compound	space group	system	method	remark	result
Cs₂KYBr₆	Fm3̄m	+3.6% biaxial strain in the (001) plane	PBEsol	doubtful	hole mass (harmonic mean over directions) 1.860 m_e
RuFeP4	P2/m	-1% biaxial strain in the (001) plane	WC	doubtful: the gap is so narrow that the bands may be inverted	hole mass (harmonic mean over directions) 0.355 m_e
CaBAsO₅	P3₁21	on the lattice of CaBPO5	mTASK	doubtful	hole mass (harmonic mean over directions) 1.282 m_e
MgGaSiN₃	Cc	-1% biaxial strain in the (001) plane	PBEsol	doubtful	hole mass (harmonic mean over directions) 1.308 m_e
Na₂YSbO₄	P2/m	-	OFR2	-	hole mass (harmonic mean over directions) 0.965 m_e
Ba4Hf3O10	I4/mmm	-1% uniaxial strain along [001]	PBEsol	doubtful	hole mass (harmonic mean over directions) 1.431 m_e
CO2	Pbcn	at 1.5 GPa	LDA	-	hole mass (harmonic mean over directions) 2.276 m_e
Pb₃CdSSe₃	Imm2	-1% uniaxial strain along [100]	PBEsol	-	hole mass (harmonic mean over directions) 0.223 m_e
In₂CF₂	R3̄m	-	TASK	doubtful	hole mass (harmonic mean over directions) 0.220 m_e
NaBaTiBiO₆	F4̄3m	-1% biaxial strain in the (001) plane	SCAN+rVV10	doubtful	hole mass (harmonic mean over directions) 1.305 m_e
RbKCu₄Cl₄I₂	Pm	+4.5% biaxial strain in the (100) plane	PBEsol	doubtful	hole mass (harmonic mean over directions) 4.984 m_e
C₁₈H₁₂N₄	P1̄	-	HSE06+D3	doubtful	hole mass (harmonic mean over directions) 0.908 m_e
Cd6SSe2Te3	Pmm2	-	PBEsol	-	hole mass (harmonic mean over directions) 0.132 m_e; shear modulus (Hill average) 14.72 GPa; Young's modulus (Hill average) 39.99 GPa; Poisson's ratio (Hill average) 0.359; longitudinal speed of sound in a polycrystal 3.432 km/s
Zn₆TiO₈	Fm3̄m	-	PBEsol	-	hole mass (harmonic mean over directions) 0.857 m_e
Ba5N2SeS	Cm	on the lattice of Sr5N2SeS	r2SCAN	-	hole mass (harmonic mean over directions) 1.470 m_e
Na₃NbS₂Se₂	Cmm2	-	vdW-DF-C09	doubtful	hole mass (harmonic mean over directions) 4.180 m_e
CaCu₂SiSe₃Te	Amm2	Cm order with 41% unlike pairs	r2SCAN	-	hole mass (harmonic mean over directions) 0.481 m_e
TaCoSi	R3̄m	-	r²SCAN-L	doubtful: the gap is so narrow that the bands may be inverted	hole mass (harmonic mean over directions) 1.355 m_e
InAl2B2As5	P1	P1 order with 63% unlike pairs	r2SCAN	-	hole mass (harmonic mean over directions) 0.239 m_e; energy relative to the Cm order with 37% unlike pairs -17.93 meV/atom
Mg2SiGeO6	P1	-1.5% uniaxial strain along [001]	PBEsol	doubtful: it relaxed to a cell whose proportions differ from the given one's by over 8%	hole mass (harmonic mean over directions) 1.439 m_e; energy relative to the unstrained cell 0.652 meV/atom; uniaxial stress, positive in tension -1.469 GPa
C₆Br₄O₆Ru₂	C2/m	-	optB88-vdW	doubtful	hole mass (harmonic mean over directions) 6.083 m_e
AgBi₃S₅	C2/m	+1.5% biaxial strain in the (100) plane	r2SCAN	-	hole mass (harmonic mean over directions) 0.785 m_e; energy relative to the unstrained cell 2.118 meV/atom; mean in-plane stress, positive in tension 0.922 GPa
rhombohedral perovskite lanthanum aluminium oxide	-	+4.5% shear strain between [0001] and [11-20]	vdW-DF2	-	hole mass (harmonic mean over directions) 1.443 m_e
Sr₂Pb₂Mg₂P₂BiSb	Cm	-	PBEsol	doubtful	hole mass (harmonic mean over directions) 0.120 m_e
HfSn3S7Se	R3m	-0.8% biaxial strain in the (0001) plane	PBEsol	-	hole mass (harmonic mean over directions) 0.854 m_e; energy relative to the unstrained cell 0.916 meV/atom; mean in-plane stress, positive in tension -0.727 GPa
MgSnO3	P4mm	-	r²SCAN+rVV10	doubtful	hole mass (harmonic mean over directions) 2.465 m_e
Li₂SrGeSe₄	I4̄2m	at 1.5 GPa	PBEsol	-	hole mass (harmonic mean over directions) 0.549 m_e; median energy of the optical transitions 5.178 eV
Mg₂V₂O₇ (magnesium pyrovanadate)	C2/m	-	AK13	-	hole mass (harmonic mean over directions) 2.649 m_e
SiBr₄ (silicon(IV) bromide)	I4̄3m	-	PBEsol+D3(BJ)	-	hole mass (harmonic mean over directions) 2.012 m_e
SnPt3S8	C2/m	+1.2% biaxial strain in the (100) plane	rev-vdW-DF2	-	hole mass (harmonic mean over directions) 0.644 m_e; energy relative to the unstrained cell 3.063 meV/atom; mean in-plane stress, positive in tension 2.098 GPa
LiSr₂AuO₄	P4/mmm	-1% biaxial strain in the (001) plane	PBEsol	-	hole mass (harmonic mean over directions) 1.255 m_e; energy relative to the unstrained cell 2.588 meV/atom; mean in-plane stress, positive in tension -2.992 GPa
AgC₂N₃ (silver(I) dicyanamide)	Pnma	+2.4% biaxial strain in the (100) plane	mTASK	doubtful	hole mass (harmonic mean over directions) 3.012 m_e